{"compound": "3C-silicon carbide", "space_group": "No. 216", "system": "Cu dopant on a Si site (CuSi), total magnetic moment 3 μB for q = 0 and 2 μB for q = -1", "method": "HSE", "remark": "the spin is unsure; the carrier changes its orbital on the way; such barriers missed their lab check, and real ones can be far lower", "Marcus capture barrier (electron capture at charge 0) [eV]": 0.34, "Marcus capture barrier (hole capture at charge -1) [eV]": 1.14}